hexagonal NdH3O3: calculated and measured properties

Lattice constant a. Calculations give 6.366 Å with PBEsol. In the lab it is 6.421 Å (Y(OH)3 type), 6.42 Å (hexagonal) and 6.425 Å (hexagonal).